At the r2SCAN+rVV10 level, the reaction O-ZnMe* + O3 → O-Zn(OOOMe)* (oxidant's insertion; following O-H* + ZnMe2 → O-ZnMe* + CH4; the grafted Zn is bonded to one O of the surface) on α-cristobalite SiO2(101) surface with a single-silanol density of 4.9 nm⁻² (1.63 nm² cell) (remark: not checked against measurements; a spin crossing wasn't calculated; one determinant describes ozone poorly) shows a saddle-point energy relative to the separated reactants of -0.82 eV and an activation energy for the back reaction of 1.95 eV.